Simulation summary

We ran r²SCAN+rVV10 on a short-circuited metal-ferroelectric-metal capacitor of P4mm BaTiO3(001) with RuO2-terminated SrRuO3(001) as the metal (9 cation planes thick, ending in BaO, cubic perovskite SrRuO3 strained to fit the film, abrupt single-domain model, polarity named as it started, at the interface that the polarization points toward) (remark: not checked against measurements; the film lost most of its polarization as it relaxed) and found that its Ba(film)–Ru(electrode) contacts per unit interface area is 25.4 per nm², its minimum d(Ba–Ru) across the interface (film Ba, electrode Ru) is 3.43 angstrom, its average Ba(film)–Ru(electrode) bond length is 3.43 angstrom, its Ba(film)–Sr(electrode) contacts per unit interface area is 6.4 per nm², its minimum d(Ba–Sr) across the interface (film Ba, electrode Sr) is 3.94 angstrom and its average Ba(film)–Sr(electrode) bond length is 3.94 angstrom.